ordered Zr0.625Ti0.375N in P2/m, neutral hydrogen interstitial (H_{i}), 32 atoms/cell / LDA / density of states within about 0.4 eV of the Fermi level 0.369 states/eV per atom
LaAg2Zn10 in P-1 / r2SCAN (remark: doubtful) / density of states within about 0.4 eV of the Fermi level 0.360 states/eV per atom
AlPt27Pd4 in Pm-3m / BEEF-vdW / density of states within about 0.4 eV of the Fermi level 1.407 states/eV per atom
Pa3P4 in I-43d, neutral H interstitial, 28-atom cell / r2SCAN / density of states within about 0.4 eV of the Fermi level 1.219 states/eV per atom